DFT results

## amorphous In-Zn-O with In:Zn = 1:2, O atom (bonded to 1 In and 3 Zn; 2.33 Å from the defect) at interstitial H (charge -1; as a hydroxyl; nearest metals Zn at 2.5 Å, Zn at 2.5 Å, Zn at 2.7 Å, In at 2.9 Å and Zn at 3.1 Å)
r2SCAN meta-GGA results
remark: not checked against measurements; a learned potential made the glass; it may ionize in a larger cell; metals trap two of the electrons, and in HSE06 such forms are almost never as stable as charge +1; includes a lasting rearrangement of the glass; without the cell's charged background, about 0.2 eV higher per unit of positive charge; with the core hole its sign may differ
O 1s BE shift (initial state only) vs. mean O BE of the defect-free film: -0.10 eV
initial-state O 1s core-level binding energy shift relative to the same atom in the defect-free structure: -0.17 eV

## hydroxylated α-Al₂O₃(0001) surface with 15.3 bridging OH groups per nm², Br atom (no bond to the surface; accepting 3 H bonds from O) of reacted HBr (split into Br (with no bond to the surface) and H (on O)), at a coverage of 0.73/nm²
PBEsol ΔSCF on r²SCAN+rVV10 geometries results
remark: not checked against measurements; other products may be lower
ΔBE(Br 3d5/2) vs. Br bonded to H in HBr(g): -5.13 eV